Within HSE06 on r2SCAN geometries, an O atom (bonded to 1 In, 1 Ga and 1 Zn; 3.40 Å from the defect) at an O vacancy holding one H (charge +1; as H on metal; the missing O was bonded to 1 In, 2 Ga and 1 Zn; nearest metals Zn at 2.0 Å, Ga at 2.2 Å, In at 2.3 Å, Zn at 3.3 Å and Ga at 3.4 Å) in non-crystalline InGaZnO4 (remark: such values missed their lab check; a learned potential made the glass; includes a lasting rearrangement of the glass; the sign means little, as η is near 1) is found to have an oxygen-17 quadrupolar coupling C_Q of 4.35 MHz.